According to PBEsol, K2Al2SeS3 (Cm) has a one-third of the trace of the high-frequency dielectric tensor of 5.392 and a long-wavelength refractive index n∞ averaged over polarisation directions of 2.322.